First-principles data

| crystal | case | functional | remark | result |
|---|---|---|---|---|
| amorphous In-Ga-Zn oxide (In:Ga:Zn = 2:1:2) | In atom (bonded to 5 O at 2.09 to 2.18 Å) (the higher in coupling of 2 such), defect-free, quenched sample 3 | DFT (r2SCAN) | such values missed their lab check, which had only other elements; a learned potential made the glass | QCC C_Q for In-115 295 MHz; ηQ 0.32 |
| amorphous In2O3 | In atom (bonded to 5 O at 2.09 to 2.15 Å), defect-free, quenched sample 2 | LAK on r2SCAN geometries | such values missed their lab check, which had only other elements; a learned potential made the glass | QCC C_Q for In-115 255 MHz |
| amorphous mixed oxide of indium, gallium and zinc in the atomic proportions 2:1:1 | In atom (bonded to 5 O; to 6 O without the defect; 2.20 Å from the defect) at an O vacancy (charge 0; the missing O was bonded to 2 In, 1 Ga and 1 Zn; nearest metals Ga at 1.7 Å, In at 2.0 Å, In at 2.2 Å, Zn at 2.2 Å and Zn at 3.1 Å) | DFT (r2SCAN) | such values missed their lab check, which had only other elements; a learned potential made the glass; it may ionize in a larger cell | QCC C_Q for In-115 -139 MHz; ηQ 0.62 |
| low-density a-InGaZnO4 (ρ = 5.53 g/cm³) | In atom (bonded to 5 O at 2.04 to 2.23 Å), pristine structure from quench run 8 | r2SCAN with semicore states | such values missed their lab check, which had only other elements; a learned potential made the glass; the sign means little, as η is near 1 | QCC C_Q for In-115 273 MHz |
| amorphous mixed oxide of indium, gallium and zinc in the atomic proportions 3:2:1 | In atom (bonded to 6 O; 3.79 Å from the defect) at an O vacancy (charge +2; the missing O was bonded to 3 In and 1 Ga; nearest metals In at 2.1 Å, In at 2.5 Å, In at 2.5 Å, Ga at 2.8 Å and Ga at 3.7 Å) | LAK on r2SCAN geometries | such values missed their lab check, which had only other elements; a learned potential made the glass | QCC C_Q for In-115 233 MHz |
| amorphous mixed oxide of indium, gallium and zinc in the atomic proportions 1:3:2 | In atom (with a share of the trapped electrons; neighbours O at 2.12, 2.15, 2.20 and 2.25 Å; nearest metal Ga at 2.64 Å; 2.21 Å from the defect) at an O vacancy (charge 0; the missing O was bonded to 3 In and 1 Ga; nearest metals Ga at 1.7 Å, In at 2.2 Å, In at 2.5 Å, In at 2.6 Å and Zn at 3.1 Å) | HSE06 on r2SCAN geometries | such values missed their lab check, which had only other elements; a learned potential made the glass | QCC C_Q for In-115 245 MHz; ηQ 0.10 |
| amorphous mixed oxide of indium, gallium and zinc in the atomic proportions 1:2:1 | In atom (bonded to 5 O; to 6 O without the defect; 2.50 Å from the defect) at an O vacancy holding two H (charge +2; as one H on metal and a hydroxyl; the missing O was bonded to 2 In, 1 Ga and 1 Zn; nearest metals Zn at 2.0 Å, Ga at 2.1 Å, In at 2.5 Å, In at 2.9 Å and Ga at 3.2 Å) | LAK on r2SCAN geometries | such values missed their lab check, which had only other elements; a learned potential made the glass | QCC C_Q for In-115 -420 MHz |
| amorphous mixed oxide of indium, gallium and zinc in the atomic proportions 4:1:1 | In atom (bonded to 6 O; 3.96 Å from the defect) at interstitial H (charge -1; as a hydroxyl; nearest metals In at 2.5 Å, Zn at 2.6 Å, In at 2.7 Å, In at 2.7 Å and In at 3.0 Å) | LAK on r2SCAN geometries | such values missed their lab check, which had only other elements; a learned potential made the glass; it may ionize in a larger cell; metals trap two of the electrons, and in HSE06 such forms are almost never as stable as charge +1; the sign means little, as η is near 1 | QCC C_Q for In-115 138 MHz |
| amorphous InGaO_x (In/Ga = 3/1) | In atom (bonded to 6 O at 2.12 to 2.34 Å), pristine structure from quench run 4 | DFT (r2SCAN) | such values missed their lab check, which had only other elements; a learned potential made the glass | QCC C_Q for In-115 177 MHz; ηQ 0.69 |
| amorphous InZnO_x (In/Zn = 5/1) | In atom (bonded to 5 O; 2.72 Å from the defect) at interstitial H (charge -1; as a hydroxyl; nearest metals In at 2.4 Å, In at 2.7 Å, In at 2.7 Å, In at 2.7 Å and In at 2.8 Å) | HSE06 on r2SCAN geometries | such values missed their lab check, which had only other elements; a learned potential made the glass; it may ionize in a larger cell; metals trap two of the electrons, and in HSE06 such forms are almost never as stable as charge +1 | QCC C_Q for In-115 173 MHz |
| amorphous mixed oxide of indium, gallium and zinc in the atomic proportions 1:1:2 | In atom (bonded to 5 O at 2.08 to 2.16 Å), pristine structure from quench run 3 | DFT (r2SCAN) | such values missed their lab check, which had only other elements; a learned potential made the glass | QCC C_Q for In-115 108 MHz; ηQ 0.71 |
| amorphous InZnO_x (In/Zn = 2/1) | In atom (bonded to 5 O; 3.94 Å from the defect) at an O vacancy holding one H (charge -1; as H on metal; the missing O was bonded to 3 In and 1 Zn; nearest metals Zn at 1.8 Å, In at 1.8 Å, In at 2.2 Å, Zn at 2.9 Å and In at 3.2 Å) | DFT (r2SCAN) | such values missed their lab check, which had only other elements; a learned potential made the glass; it may ionize in a larger cell; metals trap two of the electrons, and in HSE06 such forms are almost never as stable as charge +1 | QCC C_Q for In-115 324 MHz; ηQ 0.20 |